hybrid DFT (HSE06) predicts that a neutral Hf-on-vanadium antisite (Hf_V) (site 2 of 2) in HfV6Ga6 (space group Immm) (26-atom supercell, elemental reference states) (remark: doubtful: it includes the strain energy of another functional's geometry) has a formation energy E_f of 1.11 eV. hybrid DFT (HSE06) predicts that a neutral Ca vacancy (VCa) in Ca2Ni3P4 (space group P-4m2) (supercell size: 36 atoms) has a near-Fermi-level density of states (DOS, window half-width ≈ 0.4 eV) of 0.383 states/eV per atom. HSEsol predicts that an Au dopant on a Cu site (AuCu) in WPt6Cu (space group P4/mmm) (sublattice concentration 1/4) has a near-Fermi-level density of states (DOS, window half-width ≈ 0.4 eV) of 0.477 states/eV per atom. SG4 gives a neutral Ca vacancy (VCa) in CaLaCuSe2Te (space group Cmcm) (36-atom supercell, elemental reference states) (remark: doubtful: it includes the strain energy of another functional's geometry) a formation energy E_f of 4.63 eV. HSE12 gives a (010) slab of KNa2P (space group Pmmn) (12.8 Å thick) a calculated electronic band gap of 1.11 eV. DFT (r2SCAN) predicts that Ti2Pt2Co3Cu (space group Pm) has a ρ of 11.44 g/cm^3, a ⟨dNN⟩ of 2.527 Å, a cell length a of 4.678 Å, a cell parameter along the b axis of 4.308 Å, a unit-cell edge length c of 5.234 Å and a β (conventional cell) of 91.46 degrees. DFT (r2SCAN) predicts that HfTiAsP (space group P-6m2) has a near-Fermi-level density of states (DOS, window half-width ≈ 0.4 eV) of 0.337 states/eV per atom. SCAN+rVV10 predicts that a (100) slab of CaIr2GaSi (space group P4/nmm) (8.2 Å thick) (remark: doubtful: it includes the strain energy of another functional's geometry) has an E_surf of 1.88 J/m^2.